Formula, Space group, Theory, Mean electron mass [electron masses]
ordered AlAs₀.₅P₀.₅, R3m, GGA-PBE, 0.32
ScZnAlO₄, R3m, GGA-PBE, 0.40